We ran r2SCAN+rVV10 on polar o-phase (Pca21) ZrO2 containing uncompensated O vacancies at a site concentration of 3.12% ((001) film at 0% biaxial strain, Zr32O62 cell) and found that its mean Bader charge of Zr is 2.61 e and its mean Bader charge of O is -1.35 e.
We ran r2SCAN+rVV10 on monoclinic P21/c ZrO2 with 3.12% anion-site N doping and 1.56% of O sites vacant for charge compensation (clamped to the polar phase's (111) plane at -2% biaxial strain, in its own lowest orientation, Zr32O61N2 cell) (remark: the monoclinic phase is strongly distorted) and found that its mean Bader charge of Zr is 2.67 e, its mean Bader charge of N is -1.70 e and its mean Bader charge of O is -1.35 e.
We ran r2SCAN+rVV10 on m-ZrO2 (P21/c) (clamped to the polar phase's (011) plane at -1% biaxial strain, in its own lowest orientation) and found that its mean Bader charge of Zr is 2.69 e and its mean Bader charge of O is -1.34 e.
We ran r2SCAN+rVV10 on the antipolar Pbca polymorph of HfO2 with zirconium on 25% of the metal sites (each cation plane normal to the polar phase's b axis filled before the adjacent one is started) (stress-free, Hf24Zr8O64 cell) and found that its mean Bader charge of Zr is 2.69 e, its mean Bader charge of Hf is 2.73 e and its mean Bader charge of O is -1.36 e.